[hybrid DFT (HSE06)] hexagonal NaSnP (P6_3mc): high-frequency dielectric constant = 8.97, refraction index = 2.99, optical anisotropy Δn = 0.603, R (below Eg) = 0.249, electronic polarizability = 13.1 Å³ per formula unit
[HSE06+SOC] diamond-cubic germanium (Fd-3m), p-type carriers: S at carrier concentration 1e+18 cm⁻³ and T = 900 K = 157 μV K⁻¹, S at carrier concentration 1e+19 cm⁻³ and T = 900 K = 372 μV K⁻¹, S at carrier concentration 1e+20 cm⁻³ and T = 900 K = 200 μV K⁻¹, S at carrier concentration 1e+21 cm⁻³ and T = 900 K = 77 μV K⁻¹
[HSE06+SOC] La2Pd2O5 (P42/m), electrons: S at carrier concentration 1e+18 cm⁻³ and T = 600 K = -678 μV K⁻¹, S at carrier concentration 1e+19 cm⁻³ and T = 600 K = -481 μV K⁻¹, S at carrier concentration 1e+20 cm⁻³ and T = 600 K = -289 μV K⁻¹, S at carrier concentration 1e+21 cm⁻³ and T = 600 K = -128 μV K⁻¹
[DFT (r2SCAN)] rhombohedral LaY2Cu2Al7 (R-3m): phonon energy at which the cumulative resistivity at 77 K reaches 50% of its total = 16 meV